First-principles data

formula  system  method  remark  result
unsupported 6-cation-layer HfO₂ (100) slab cleaved from the cubic Fm-3m phase  H₂O coverage of 2 per 25 Å² on each side  r²SCAN+rVV10  not checked against measurements; the film left that phase as it relaxed, and what it became depends on the search; sensitive to the arrangement of H  mean bond length in cation layer 1 (counted from the face with the higher vacuum level) 2.124 Å; mean bond length in cation layer 2 (counted from the face with the higher vacuum level) 2.125 Å; mean bond length in cation layer 3 (counted from the face with the higher vacuum level) 2.132 Å; mean bond length in cation layer 4 (counted from the face with the higher vacuum level) 2.131 Å; mean bond length in cation layer 5 (counted from the face with the higher vacuum level) 2.130 Å; mean bond length in cation layer 6 (counted from the face with the higher vacuum level) 2.127 Å
T-phase (P42/nmc) Hf₀.₅Zr₀.₅O₂ (100) film with 8 layers of metal ions and vacuum on both sides  Miller indices referred to a 3.6 × 3.6 × 5.2 Å cell, alternating Hf and Zr planes, 1 O replaced by NH per 37 Å² cell on each surface  r²SCAN+rVV10  not checked against measurements; it may have no barrier to the lower form; only metastable  mean bond length in cation layer 1 (counted from the surface, mean of both faces) 2.120 Å; mean bond length in cation layer 2 (counted from the surface, mean of both faces) 2.146 Å; mean bond length in cation layer 3 (counted from the surface, mean of both faces) 2.179 Å; mean bond length in cation layer 4 (counted from the surface, mean of both faces) 2.165 Å